First-principles data

amorphous SiO2 with 4.1 OH per nm², reaction O-[C3H9Si]* + Ru(EtCp)2 → O-Ru(EtCp)* + [C3H9Si]EtCp (Ru(EtCp)2 = bis(ethylcyclopentadienyl)ruthenium) at a full inhibitor layer of (diethylamino)trimethylsilane (bound by SiMe3(NEt2) + H* → SiC3H9* + C4H11N; 2.8 per nm²), 1.45 nm² cell, gas at 10 Pa; transition-state theory on ωB97M-V//r2SCAN+rVV10 (remark: not checked against measurements; a structure isn't fully relaxed; from a constrained structure, not a true saddle; one patch of a glass that a learned potential made; the slab has a lower form; with estimated vibrations); Arrhenius activation energy of the reaction from the adsorbed state (250 °C): 2.90 eV; log10 of the rate constant of the reaction from the adsorbed state in s⁻¹ (250 °C): -16.9; log10 of the reaction probability per collision (250 °C): -29.0
Al7BN8 (Cm, No. 8), Ti incorporated on the Al sublattice, ordered alloy, 4b site with 4 N nearest neighbors at an average distance of 1.90 Å, chemical potentials set to those of the pure elements; r2SCAN with HSE06 band edges (remark: not checked against measurements); formation energy with Fermi level in mid gap: 0.25 eV; most stable charge with Fermi level in mid gap: 1 e
N2OSi2 (Cmc2_1, No. 36), Hf incorporated on the Si sublattice, atoms exchanged with reservoirs of the pure elements; rev-vdW-DF2 with HSE06 band edges (remark: not converged with the cell's size; not checked against measurements); formation energy with Fermi level in mid gap: 0.35 eV; most stable charge with Fermi level in mid gap: 0.00 e
Au, substitutional Mo dopant; DFT-r2SCAN (remark: the same calculation in PBEsol missed its lab check); isotropic principal value of the elastic dipole (positive if it expands the crystal): 0.3 eV